- gas-phase dissociative ionization e⁻ + LaCl2(OSiMe3) → LaCl2⁺ + OSiMe3 + 2 e⁻: CCSD(T)//ωB97X-D3(BJ) (remark: not checked against measurements) thermochemical threshold energy at 0 K 11.81 eV
- gas-phase dissociative ionization e⁻ + YH(NEtMe)2 → YH(NEtMe)⁺ (rearranged) + NEtMe + 2 e⁻: PBE0-D3(BJ)//ωB97X-D3(BJ) (remark: not checked against measurements) thermochemical threshold energy at 0 K 8.91 eV
- gas-phase ion-pair formation e⁻ + Cu(acac)(NMe3) → Cu(acac)⁻ + NMe3⁺ + e⁻, acac: acetylacetonato: B2GP-PLYP-D3(BJ)//ωB97X-D3(BJ) (remark: not checked against measurements) thermochemical threshold energy at 0 K 8.82 eV
- gas-phase ion-pair formation e⁻ + NbCl4(OSiMe3) → NbCl3(OSiMe3)⁺ + Cl⁻ + e⁻: PBE0-D3(BJ)//ωB97X-D3(BJ) (remark: not checked against measurements) thermochemical threshold energy at 0 K 6.42 eV
- hmds⁻ + AlCl2 channel of dissociative electron attachment to gaseous AlCl2(hmds), hmds: bis(trimethylsilyl)amido: B2GP-PLYP-D3(BJ)//ωB97X-D3(BJ) (remark: not checked against measurements) thermochemical threshold energy at 0 K 2.32 eV
- gas-phase dissociative ionization e⁻ + MoCp(NO) → MoCp⁺ + NO + 2 e⁻: CCSD(T)//ωB97X-D3(BJ) (remark: not checked against measurements; some of this molecule's thresholds have a large triples correction; a ground state's spin is unsure) thermochemical threshold energy at 0 K 9.34 eV
- gas-phase dissociative ionization of the CoCl2–tetrahydrofuran complex to CoCl2⁺, free neutral THF and 2 electrons, thf: tetrahydrofuran: B2GP-PLYP-D3(BJ)//ωB97X-D3(BJ) (remark: not checked against measurements) thermochemical threshold energy at 0 K 11.70 eV
- gas-phase ion-pair formation e⁻ + NbPhF4 → NbF4⁻ + Ph⁺ + e⁻: PBE0-D3(BJ)//ωB97X-D3(BJ) (remark: not checked against measurements) thermochemical threshold energy at 0 K 9.63 eV
- gas-phase dissociative ionization e⁻ + Ni(allyl)(hfac) → Ni(allyl) + hfac⁺ (rearranged) + 2 e⁻, hfac: hexafluoroacetylacetonato: ωB97M-V//ωB97X-D3(BJ) (remark: not checked against measurements) thermochemical threshold energy at 0 K 14.81 eV
- gas-phase dissociative electron attachment e⁻ + CoCp(CO)(thf) → Co(CO)(thf) + Cp⁻, thf: tetrahydrofuran: B2GP-PLYP-D3(BJ)//ωB97X-D3(BJ) (remark: not checked against measurements; a ground state's spin is unsure; spin-contaminated; an electronic state is unsure) thermochemical threshold energy at 0 K 1.09 eV
- gas-phase dissociative electron attachment e⁻ + SbCl2(OiPr) → SbCl(OiPr)⁻ + Cl: ωB97M-V//ωB97X-D3(BJ) (remark: not checked against measurements) thermochemical threshold energy at 0 K 2.00 eV
- gas-phase ion-pair formation e⁻ + TeH(OtBu) → TeH⁻ + OtBu⁺ (rearranged) + e⁻: B2GP-PLYP-D3(BJ)//ωB97X-D3(BJ) (remark: not checked against measurements) thermochemical threshold energy at 0 K 6.00 eV